Simulation summary

1. amorphous InGaZnO4, Ga atom (bonded to 4 O; 3.71 Å from the defect) at an O vacancy holding one H (charge +1; as H on metal; the missing O was bonded to 1 In, 1 Ga and 1 Zn; nearest metals Zn at 1.9 Å, Ga at 2.0 Å, In at 2.2 Å, Ga at 2.6 Å and Ga at 2.9 Å): HSE06 on r2SCAN geometries (remark: such values missed their lab check; a learned potential made the glass) quadrupole coupling C_Q of ⁷¹Ga 12.5 MHz